Calculated properties

r2SCAN+rVV10 predicts that a shorted parallel-plate capacitor made of (0001)-oriented WZ AlN and (111)-oriented, carbon-terminated TaC electrodes (8 cation planes thick, rock-salt TaC strained to fit the film, abrupt single-domain model) (remark: not checked against measurements) has an out-of-plane electric field in the film (negative if it opposes the polarization) of 9.6 MV/cm.

LDA on r2SCAN+rVV10 geometries gives a short-circuited SrRuO3/PbTiO3/SrRuO3 (001) capacitor with a tetragonal P4mm film and SrO-terminated electrodes (17 cation planes thick, ending in TiO2, at -1% biaxial strain, cubic perovskite SrRuO3 strained to fit the film, abrupt single-domain model) (remark: not checked against measurements; sensitive to spin; carriers spilled into the film in r2SCAN+rVV10, so barriers and fields reflect a pinned band edge, not the interface) an out-of-plane electric field in the film (negative if it opposes the polarization) of -4.4 MV/cm.

r2SCAN+rVV10 gives ferroelectric t-BaTiO3(001) (P4mm) between (001)-oriented aluminum plates with no voltage across them (17 cation planes thick, ending in BaO, fcc Al strained to fit the film, abrupt single-domain model) (remark: not checked against measurements; an electrode reconstructed; sensitive to spin; carriers spilled into the film in r2SCAN+rVV10, so barriers and fields reflect a pinned band edge, not the interface; rough, as the potential in the film isn't linear) an out-of-plane electric field in the film (negative if it opposes the polarization) of 0.0 MV/cm.

LDA on r2SCAN+rVV10 geometries predicts that a short-circuited SrIrO3/PbTiO3/SrIrO3 (001) capacitor with a tetragonal P4mm film and IrO2-terminated electrodes (17 cation planes thick, ending in PbO, cubic perovskite SrIrO3 strained to fit the film, abrupt single-domain model) (remark: not checked against measurements; a band edge is near the Fermi level in r2SCAN+rVV10, so carriers may spill into the film) has an out-of-plane electric field in the film (negative if it opposes the polarization) of -2.9 MV/cm.

RPBE on r2SCAN+rVV10 geometries gives a short-circuited SrRuO3/BaTiO3/SrRuO3 (001) capacitor with a tetragonal P4mm film and SrO-terminated electrodes (17 cation planes thick, ending in TiO2, cubic perovskite SrRuO3 strained to fit the film, abrupt single-domain model) (remark: not checked against measurements; a band edge may be pinned at the Fermi level) an out-of-plane electric field in the film (negative if it opposes the polarization) of -2.0 MV/cm.

RPBE on r2SCAN+rVV10 geometries predicts that a shorted parallel-plate capacitor made of (0001)-oriented WZ Al0.75Y0.25N and (111)-oriented, nitrogen-terminated TaN electrodes (8 cation planes thick, ordered alloy with zigzag chains of the rarer cation, rock-salt TaN strained to fit the film, abrupt single-domain model) (remark: not checked against measurements; the electrode is strained by up to 7.8%; an electrode reconstructed) has an out-of-plane electric field in the film (negative if it opposes the polarization) of 1.4 MV/cm.

PBEsol on r2SCAN+rVV10 geometries predicts that a shorted capacitor of tetragonal (P4mm) BaTiO3 (001) between Rh(001) electrodes (17 cation planes thick, ending in TiO2, fcc Rh strained to fit the film, abrupt single-domain model) (remark: not checked against measurements; carriers spilled into the film in r2SCAN+rVV10, so barriers and fields reflect a pinned band edge, not the interface) has an out-of-plane electric field in the film (negative if it opposes the polarization) of -1.7 MV/cm.

LDA on r2SCAN+rVV10 geometries predicts that a wurtzite-structured GaN(0001) thin film with titanium (0001) top and bottom electrodes shorted together (8 cation planes thick, hcp Ti strained to fit the film, single domain) (remark: not checked against measurements; an electrode reconstructed; an interface reacted; carriers spilled into the film in r2SCAN+rVV10, so barriers and fields reflect a pinned band edge, not the interface) has an out-of-plane electric field in the film (negative if it opposes the polarization) of 6.4 MV/cm.

RPBE on r2SCAN+rVV10 geometries gives ferroelectric t-BaTiO3(001) (P4mm) between (001)-oriented platinum plates with no voltage across them (17 cation planes thick, ending in TiO2, at -2% biaxial strain, fcc Pt strained to fit the film, abrupt single-domain model) (remark: not checked against measurements; sensitive to the k-mesh; carriers spilled into the film in r2SCAN+rVV10, so barriers and fields reflect a pinned band edge, not the interface) an out-of-plane electric field in the film (negative if it opposes the polarization) of -2.1 MV/cm.

r2SCAN+rVV10 predicts that the short-circuited Pd(111)/Pca2_1-ZrO2(001)/Pd(111) heterostructure (8 cation planes thick, fcc Pd strained to fit the film, abrupt single-domain model, polarization counted from cubic fluorite) (remark: not checked against measurements; the electrode is strained by up to 5.9%) has an out-of-plane electric field in the film (negative if it opposes the polarization) of 1.9 MV/cm.

r2SCAN+rVV10 predicts that ferroelectric t-PbZr0.5Ti0.5O3(001) (P4mm) between (001)-oriented aluminum plates with no voltage across them (17 cation planes thick, ending in (Zr,Ti)O2, ordered alloy, fcc Al strained to fit the film, abrupt single-domain model) (remark: not checked against measurements; carriers spilled into the film in r2SCAN+rVV10, so barriers and fields reflect a pinned band edge, not the interface) has an out-of-plane electric field in the film (negative if it opposes the polarization) of 2.6 MV/cm.

self-consistent HSE06 on r2SCAN+rVV10 geometries gives a shorted capacitor of polar (Pca21) ZrO2 (001) between Si-ended CoSi2(001) electrodes (8 cation planes thick, fluorite-type CoSi2 strained to fit the film, abrupt single-domain model, polarization counted from cubic fluorite) (remark: not checked against measurements; a hybrid is unreliable in the metal) an out-of-plane electric field in the film (negative if it opposes the polarization) of 0.0 MV/cm.

TASK on r2SCAN+rVV10 geometries gives the short-circuited W(110)/Pca2_1-Hf0.5Zr0.5O2(001)/W(110) heterostructure (8 cation planes thick, ordered alloy, bcc W strained to fit the film, abrupt single-domain model, polarization counted from cubic fluorite, with Nb in place of all the outermost cations and 1/2 O added for each outermost cation at its top interface, polarized away from the top interface) (remark: not checked against measurements) an out-of-plane electric field in the film (negative if it opposes the polarization) of 1.2 MV/cm.

LDA on r2SCAN+rVV10 geometries gives a shorted capacitor of polar (Pca21) HfO2 (001) between Al(111) electrodes (8 cation planes thick, fcc Al strained to fit the film, abrupt single-domain model, polarization counted from cubic fluorite) (remark: not checked against measurements; the electrode is strained by up to 7.3%) an out-of-plane electric field in the film (negative if it opposes the polarization) of 0.4 MV/cm.

LDA on r2SCAN+rVV10 geometries predicts that a shorted metal-ferroelectric-metal structure of Pca2_1 Hf0.5Zr0.5O2(111) with Mo-terminated MoN(0001) as top and bottom electrodes (6 cation planes thick, ordered alloy, NiAs-type MoN strained to fit the film, abrupt single-domain model, polarization counted from cubic fluorite) (remark: not checked against measurements; the electrode is strained by up to 5.4%) has an out-of-plane electric field in the film (negative if it opposes the polarization) of -1.6 MV/cm.

LDA on r2SCAN+rVV10 geometries predicts that a shorted capacitor of monoclinic (P21/c) HfO2 (001) between Si-ended CoSi2(001) electrodes (8 cation planes thick, clamped to the polar phase's lattice, twofold axis a along the polar phase's long axis, fluorite-type CoSi2 strained to fit the film, abrupt single-domain model) (remark: not checked against measurements; the electrode is strained by up to 5.6%) has an out-of-plane electric field in the film (magnitude) of 0.0 MV/cm.